Calculated properties

rMS-RPBEl gives a slab cut parallel to the (11-20) plane of VO (vanadium monoxide) (about 9 Å thick) (remark: doubtful: the cells may be in different spin or electronic states, so their differences needn't come from the stated change) a density of states within about 0.2 eV of the Fermi level of 0.414 states/eV per atom. DFT (r2SCAN) predicts that a (100) film of Au4Ag5In (about 7 Å thick (on the ordered crystal's own axes)) (remark: doubtful) has a density of states within about 0.2 eV of the Fermi level of 0.222 states/eV per atom. r2SCAN+rVV10 predicts that Ga$_\text{Mg}$ (10-fold site) in rhombohedral intermetallic Mg$_4$AuSn (R-3m, rhombohedral) (1 in 16) (remark: doubtful) has a substitution energy of 0.14 eV. r2SCAN+rVV10 gives W$_\text{V}$ in monoclinic titanium vanadium germanide Ti$_4$VGe$_3$ (C2/c, monoclinic) (1 in 4) a substitution energy of 0.50 eV. PET-MAD-S 1.6+D3(BJ) (machine-learned potential) predicts that AlIn2GaSe2S2 (Cm) has a bulk modulus of 29 GPa. hybrid DFT (HSE06) gives the (010) facet of monoclinic CoPS (cobalt phosphosulfide) (P2$_1$/c, monoclinic) (13.4 Å film) a calculated smallest direct gap of 1.003 eV. SevenNet-0 (machine-learned potential) gives Ag$_\text{Ni}$ in orthorhombic intermetallic PtNi$_2$Cu$_5$ (Pbam, orthorhombic) (1 in 8) a substitution energy of 0.33 eV. r2SCAN+D4 gives V$_\text{Rb}^{0}$ (17-fold site) in monoclinic Rb$_2$ZnAsH (P2$_1$/m, monoclinic) (30-atom cell, from the pure elements) a formation energy of 2.35 eV.